Simulation summary

When the gas-phase reaction TiH(NMe2)3 → Ti(NMe2)2 + HNMe2 is calculated with transition-state theory on CCSD(T)//PBE0-D3(BJ) (remark: not checked against measurements; the saddle lies below the separated products; the products need a change of spin), the log10 of the high-pressure-limit rate constant in s⁻¹ at 200 °C is -10.8, the log10 of the high-pressure-limit rate constant in s⁻¹ at 300 °C is -5.6 and the log10 of the high-pressure-limit rate constant in s⁻¹ at 400 °C is -2.3.
When the gas-phase reaction Zn(guan)2 → Zn(guan) + guan (guan: N,N'-diisopropyl-2-dimethylamidoguanidinato) is calculated with a collision-limit estimate on PBE0-D3(BJ) (remark: not checked against measurements), the common logarithm of an upper bound on the high-pressure-limit rate constant in s⁻¹ at 200 °C is -18.6, the common logarithm of an upper bound on the high-pressure-limit rate constant in s⁻¹ at 300 °C is -11.5 and the common logarithm of an upper bound on the high-pressure-limit rate constant in s⁻¹ at 400 °C is -6.6.
When interstitial F in ZnInGaO4 [R3m] is calculated with r²SCAN with HSE06 band edges (remark: a lower state may be missing; a further charge may be stable), the max. stable charge state q is 0.00 e and the lower end of the stable charge-state range is -1 e.
We ran transition-state theory on rev-vdW-DF2//r²SCAN+rVV10 on the reaction Mo(CO)6 → Mo(CO)5* + CO at a full inhibitor layer of butyl(dimethylamino)dimethylsilane (bound by SiMe2(nBu)(NMe2) + H* → SiC6H15* + C2H7N; 2.1 per nm²), less one molecule per cell, on amorphous SiO₂ surface bearing 4.1 OH groups per nm² (1.45 nm² cell, gas at 10 Pa) (remark: not checked against measurements; one patch of a glass that a learned potential made; the slab has a lower form; with estimated vibrations) and found that its Arrhenius activation energy for reaction from the adsorbed state (250 °C) is 1.39 eV, its log10[k(250 °C)/s⁻¹] for the adsorbed precursor state reacting is -1.0, its log10(k_rev/s⁻¹) at 250 °C is 8.2, its Arrhenius desorption energy E_des of the gaseous product, T = 250 °C is 0.11 eV, its log10 of the first-order rate constant for desorption of the gaseous product in s⁻¹ at 250 °C is 12.5 and its log10 of the reaction probability at 250 °C is -14.0.
When an isolated neutral Zr–Os atom pair (lowest electronic state found, the interaction energy over the bare nuclei's repulsion) is calculated with scalar-relativistic r²SCAN (remark: not checked against measurements), the Coulomb screening function at an internuclear distance of 0.8 Å is 0.0114, the Coulomb screening function at an internuclear distance of 0.9 Å is 0.00765 and the Coulomb screening function at an internuclear distance of 1 Å is 0.00507.
When the etch step (*Si)Si(OH)3 + H2O(g) → *SiH + Si(OH)4(g) (H2O breaking the last Si-Si back bond; once the site has reacted with 2 H2O) on Si(111) with a single hydrogen atom chemisorbed on each first-layer silicon atom (1.15 nm² cell) is calculated with HSE06-D3(BJ)//r²SCAN+rVV10 with a CCSD(T) cluster correction (remark: not checked against measurements; may include the relief of strain in an etched pit), the E_rxn (non-interacting products minus non-interacting reactants) is -1.44 eV, the final-state energy relative to the separated reactants (products still adsorbed) is -1.90 eV and the desorption energy E_des of the volatile product is 0.46 eV.
We ran RPBE ΔSCF on r²SCAN+rVV10 geometries on a surface Ni atom (bonded to H and 4 Si, and to Si of the adsorbate; 0.1 Å above the adsorbate-free surface's top heavy atom) beside reacted SiH3Cl (split into SiH3 (on Ni and Si) and Cl (on Si)) on bare NiSi(010), in the setting Pnma, whose b is the shortest axis (coverage 0.89 per nm²) (remark: its lab check passed, but had no case like this; the thin slab distorts; the surface is metastable, as it has a lower form; its calibration, in a metal, may not carry over; other products may be lower) and found that its Ni 2p3/2 binding energy (referenced to the Fermi level, calibrated to one measured line) is 853.23 eV.
When the gas-phase dissociative ionization e⁻ + RhI(CO)2 → RhI(CO) + CO⁺ + 2 e⁻ is calculated with r²SCAN-D4//ωB97X-D3(BJ) (remark: not checked against measurements; a ground state's spin is unsure), the reaction threshold energy from thermochemistry at 0 K is 16.12 eV.
We ran ωB97M-V without VV10//ωB97X-D3(BJ) on gaseous Hf(SiCl3)Cl3 (name: trichloro(trichlorosilyl)hafnium) (remark: not checked against measurements) and found that its isotropic static electronic polarizability is 22.2 Å3.
We ran PBEsol on r²SCAN geometries on Al diffusion by exchange with a vacancy in TiN [#225] (on Ti's site, paired with a vacancy of Ti) (remark: not checked against measurements) and found that its solute–vacancy binding enthalpy at 0 K (positive when the pair is bound) is 0.10 eV.
We ran r²SCAN with HSE06 band edges on As on O's site in HfZrO4 [P-1] (an ordered alloy, on the 2i site with 1 Hf + 2 Zr + 1 O neighbours at a mean 2.20 Å, in the growth that favours it most, with chemical potentials relative to the elements of 0 eV for As and -4.18 eV for O) (remark: not checked against measurements) and found that its formation energy (charge +3, Fermi level at VBM) is -3.99 eV, its formation energy (charge +2, Fermi level at VBM) is -1.22 eV, its formation energy (charge +1, Fermi level at VBM) is 1.35 eV, its formation energy (charge 0, Fermi level at VBM) is 4.84 eV, its formation energy (charge -1, Fermi level at VBM) is 8.19 eV and its formation energy (EF = Eg/2) is 4.04 eV.
We ran r²SCAN+rVV10 on single Hf atom on freestanding 1T-PtS₂ monolayer with two S vacancies at nearest sites on opposite faces (at its deepest site) (remark: a lower state that displaces an atom of the sheet isn't counted; a site away from the opening is lower) and found that its distance of the atom from the monolayer mid-plane is 0.80 angstrom, its QTAIM charge of Hf is 2.12 e, its Hirshfeld-partitioned spin magnetization on Hf is 0.00 μ_B, its total spin moment of the cell is 0 μ_B, its nearest-neighbor Hf–S distance is 2.45 angstrom and its nearest-neighbor Hf–Pt distance is 2.56 angstrom.
We ran r²SCAN+rVV10//rev-vdW-DF2 on CH3CCHC adsorbed on Ni(111) (remark: the same calculation in rev-vdW-DF2 missed its lab check) and found that its E_form using CH₄ gas and H₂ gas as references is 4.68 eV.
When the gas-phase dissociation GaMe(OMe)2⁻ → GaMe(OMe)⁻ + OCH3 is calculated with ωB97M-V//ωB97X-D3(BJ) (remark: not checked against measurements), the energy change on dissociation at 0 K is 2.61 eV.
When NH3 adsorbed on Co/Si-terminated CoSi(100) is calculated with optB88-vdW//rev-vdW-DF2 (remark: the same calculation in rev-vdW-DF2 missed its lab check on binding energies), the ΔG of adsorption at 200 °C and a pressure of 10 Pa, harmonic adsorbate model is -0.03 eV, the ΔG of adsorption at 300 °C and a pressure of 10 Pa, harmonic adsorbate model is 0.20 eV and the ΔG of adsorption at 400 °C and a pressure of 10 Pa, harmonic adsorbate model is 0.42 eV.
We ran harmonic transition-state theory on optB88-vdW//rev-vdW-DF2 on the surface reaction cyclo[C(CH₂)CHCHCHCH](ads) → cyclo[C(CH)CHCHCHCH](ads) + H(ads) on Ir(111) (remark: the same calculation in rev-vdW-DF2 missed its lab check on barriers) and found that its lg(k_fwd/s⁻¹) at 200 °C is 1.4, its lg(k_fwd/s⁻¹) at 300 °C is 3.4, its lg(k_fwd/s⁻¹) at 400 °C is 4.9, its log10 of the reverse rate coefficient in s⁻¹ per surface site at 300 °C, for unit coverages of the reacting species is 8.4 and its log10 of the reactive sticking coefficient at 300 °C is 0.0.